At the HSE06 level, a potassium-on-strontium substitution (K$_{Sr}$) in ordered Sr$_{0.125}$Ca$_{0.875}$ (No. 225) (site fraction 1/4) shows a substitutional energy of 0.58 eV.

According to r2SCAN, a sulfur-on-nitrogen substitution (S$_{N}$) (next to 1 In, 2 Sc and 3 Y) in In$_{2}$Sc$_{3}$Y$_{3}$N$_{8}$ (No. 10) (site fraction 1/16) (remark: doubtful) has a substitutional energy of 0.80 eV.

According to PET-OMat-S (machine-learned potential), a silver-on-niobium substitution (Ag$_{Nb}$) (site 2 of 2) in beta-Pt$_{3}$Nb (site fraction 1/8) has a substitutional energy of 2.48 eV.

According to SevenNet-0 (machine-learned potential), an oxygen-on-nitrogen substitution (O$_{N}$) (site 2 of 4) in Ti$_{3}$Hf$_{2}$CN$_{4}$ (No. 107) (site fraction 1/20) has a substitutional energy of -1.42 eV.

According to MACE-MPA-0 (machine-learned potential), an arsenic-on-nitrogen substitution (As$_{N}$) (site 2 of 2) in In$_{3}$NP$_{2}$ (No. 8) (site fraction 1/6) has a substitutional energy of -0.91 eV.

According to HSE06, a gold-on-silver substitution (Au$_{Ag}$) in Zn$_{3}$AgBa$_{2}$ (No. 69) (site fraction 1/4) (remark: doubtful: it includes the strain energy of another functional's geometry) has a substitutional energy of -0.88 eV.

At the r2SCAN+SOC level, an aluminum-on-zinc substitution (Al$_{Zn}$) in ZnLa$_{3}$O$_{6}$ (No. 36) (site fraction 1/4) shows a substitutional energy of -6.10 eV.

At the r2SCAN level, a calcium-on-strontium substitution (Ca$_{Sr}$) (12-fold site) in In$_{3}$Sr$_{9}$O$_{2}$ (No. 164) (site fraction 1/18) shows a substitutional energy of -0.09 eV.

At the r2SCAN level, a hafnium-on-zirconium substitution (Hf$_{Zr}$) in ZrScP$_{2}$ (No. 166) (site fraction 1/7) shows a substitutional energy of 0.22 eV.

According to LDA, an iron-on-manganese substitution (Fe$_{Mn}$) in In$_{2}$MnS$_{2}$Se$_{2}$ (No. 8) (site fraction 1/4) (remark: doubtful: it includes the strain energy of another functional's geometry) has a substitutional energy of 0.65 eV.

At the N12 level, Ni substituting for Cr in CrMnRh4Al2 (P4/mmm) (1 in 4) (remark: doubtful: it includes the strain energy of another functional's geometry) shows a substitutional energy of -0.03 eV.

At the PBEsol level, Cu substituting for Ni (site 2 of 7) in PdNi7Ge4 (Pm) (1 in 14) shows a substitutional energy of 0.64 eV.

At the r2SCAN level, Y substituting for Nb (site 3 of 3) in Nb5Si3 (Fmmm) (1 in 20) shows a substitutional energy of 0.85 eV.

According to r2SCAN+D3(BJ), Cd substituting for Ga (site 3 of 3) in Ga7P6As (R3) (1 in 14) has a substitutional energy of 1.76 eV.

At the MS-B86bl level, a molybdenum-on-tantalum substitution (Mo$_{Ta}$) in TaLaCa$_{2}$O$_{6}$ (No. 148) (site fraction 1/7) (remark: doubtful: it includes the strain energy of another functional's geometry) shows a substitutional energy of 3.90 eV.

According to vdW-DF2, a tantalum-on-zirconium substitution (Ta$_{Zr}$) in Pt$_{3}$RuZr$_{2}$Si$_{4}$ (No. 115) (site fraction 1/8) (remark: doubtful: it includes the strain energy of another functional's geometry) has a substitutional energy of 1.90 eV.

At the r2SCAN level, a zirconium-on-calcium substitution (Zr$_{Ca}$) in Al$_{2}$CaO$_{4}$ (No. 11) (site fraction 1/4) shows a substitutional energy of 3.28 eV.

At the PBEsol level, a tungsten-on-niobium substitution (W$_{Nb}$) in NbBiO$_{4}$ (No. 15) (site fraction 1/4) shows a substitutional energy of 2.77 eV.

According to PET-OMat-S (machine-learned potential), a cadmium-on-zinc substitution (Cd$_{Zn}$) in Ti$_{3}$Zn$_{2}$O$_{8}$ (No. 12) (site fraction 1/4) has a substitutional energy of 0.78 eV.

According to PBEsol, an yttrium-on-hafnium substitution (Y$_{Hf}$) in Nb$_{3}$HfO$_{6}$ (No. 148) (site fraction 1/4) (remark: doubtful: two programs disagree under PBEsol) has a substitutional energy of 0.32 eV.

At the r2SCAN+SOC level, a tellurium-on-arsenic substitution (Te$_{As}$) (site 1 of 2) in ordered AlP$_{0.5}$As$_{0.5}$ (No. 21) (site fraction 1/12) (remark: doubtful: it includes the strain energy of another functional's geometry) shows a substitutional energy of 1.32 eV.

According to HSE06, a nitrogen-on-oxygen substitution (N$_{O}$) (next to 2 Ta) in Ta$_{2}$Ba$_{3}$NaO$_{9}$ (No. 164) (site fraction 1/18) has a substitutional energy of 4.34 eV.

According to HSE06, a chlorine-on-sulfur substitution (Cl$_{S}$) (next to 4 Cd) in HgCd$_{5}$S$_{6}$ (No. 3) (site fraction 1/12) (remark: doubtful: it includes the strain energy of another functional's geometry) has a substitutional energy of 0.70 eV.

According to HSE06, Hf substituting for Sc (12-fold site) in Sc4O (Pm-3m) (1 in 32) has a substitutional energy of -0.13 eV.